[r²SCAN] CaCuS₂ in P4/mmm, #123: formation energy from the elements = -1.19 eV per atom
[vdW-DF-C09] CaPb₃Se₄ in Pm3̄m, #221: formation energy from the elements = -1.01 eV per atom
[rev-vdW-DF2] antiperovskite Sc3InC in Pm-3m: formation energy from the elements = -0.75 eV per atom
[r²SCAN] GaAl₂Sb₂As in I4̄m2, #119 (remark: doubtful: it includes the strain energy of another functional's geometry): formation energy from the elements = -0.35 eV per atom
[PBEsol] KTcSe₄ in I4₁/a, #88: formation energy from the elements = -0.28 eV per atom
[PBEsol] YTi₃N₄ in Pm3̄m, #221: formation energy from the elements = -1.71 eV per atom
[r²SCAN] Ta₂MoN₃ in P6̄m2, #187 (remark: doubtful: it includes the strain energy of another functional's geometry): formation energy from the elements = -1.01 eV per atom
[PET-OMAD-S (machine-learned potential)] HfTaC in R3m, #160: formation energy from the elements = -0.64 eV per atom
[r²SCAN] InAuAgSb in P3m1, #156: formation energy from the elements = -0.10 eV per atom
[PBE] CuIr in P-3m1: formation energy from the elements = 0.10 eV per atom
[MACE-MPA-0 (machine-learned potential)] L21-TiNi₂Al: formation energy from the elements = -0.62 eV per atom
[PBE] La₃ZnAg₂ in P3̄m1, #164 (remark: doubtful: it includes the strain energy of another functional's geometry): formation energy from the elements = -0.23 eV per atom